Calculations on orthorhombic Zn2OCl2 [Fddd] (+1.5% strain applied along the [001] axis) with DFT (PBEsol) (remark: doubtful) yield a harmonic mean of the directional hole effective masses of 1.236 mₑ.

With HLE17, we obtain for triclinic C26H10F2N4S2 [P-1] (4 GPa) a harmonic mean of the directional hole effective masses of 1.307 mₑ.